HSE06+D3 gives Sr₁₇In₂Sn₁₇O₃₆ in Pm a net magnetic moment of 0.00 μB per atom.
HSE predicts that LiCuZnTe2 in P-4m2 has a net magnetic moment of 0.00 μB per atom.
r2SCAN+rVV10 predicts that Be₂SiC₂ in P4₂/nmc has a net magnetic moment of 0.00 μB per atom.
r2SCAN+rVV10 gives AlMoSb₁₁As₁₁Te₃₆ in P1 a net magnetic moment of 0.00 μB per atom.